First-principles data

- bare monoclinic ZrO2(-111), surface Zr atom (bonded to 6 O, and to O of the adsorbate; 1.1 Å below the adsorbate-free surface's top heavy atom) beside intact adsorbed N2O, coverage 0.75 per nm²: HSE06 ΔSCF on r2SCAN+rVV10 geometries (remark: its lab check passed, but had no case like this; its calibration, in a metal, may not carry over; less sure for a transition metal in a compound) BE(Zr 3d5/2) relative to E$_{vac}$ of the surface prior to adsorption (single-line experimental calibration) 187.00 eV